First-principles data

bare TiN(100), tricarbonyl(trimethylenemethane)ruthenium adsorbed on a full inhibitor layer of bis(dimethylamino)dimethylsilane (bound by SiMe2(NMe2)2 → SiC4H12N* + C2H6N*; 1.1 per nm²), 1.78 nm² cell, gas at 10 Pa by transition-state theory on rev-vdW-DF2//r²SCAN+rVV10 (remark: not checked against measurements; its electronic state is in doubt; with estimated vibrations) => log10 θeq of the intact molecule at 250 °C, neglecting reactions -7.8